Simulation summary

formula & symmetry & functional & result \\
\hline
BiNa$_5$O$_5$ & C2/m & r2SCAN & EFG tensor eigenvalue V$_{zz}$ for Bi 46.5 ×10²¹ V/m²; electric field gradient asymmetry η at the bismuth nucleus 0.16; magnitude of e²qQ/h at the Bi site 475 MHz; highest nuclear quadrupole resonance frequency of bismuth 79.0 MHz \\
Rh$_3$S$_8$ & R$\bar{3}$ & r2SCAN & EFG tensor eigenvalue V$_{zz}$ for Rh -3.35 ×10²¹ V/m²; electric field gradient asymmetry η at the rhodium nucleus 0.86 \\